| compound | space group | case | method | isotropic component of the boron-11 hyperfine interaction [MHz] | b(¹¹B) (A∥ = a + 2b) [MHz] | ¹¹B quadrupolar coupling constant CQ [MHz] | local spin population from Voronoi analysis [electrons] |
|---|---|---|---|---|---|---|---|
| BN (boron nitride) | F-43m, cubic | Ni_B, charge 0, spin 3/2, about Td symmetry, nucleus: B with 4 N at 1.56 to 1.57 Å, 4.44 Å from the atom with the most spin, mean of 12 alike | PBEsol on HSE06 geometries | -0.27 | 0.29 | -0.08 | 0.000 |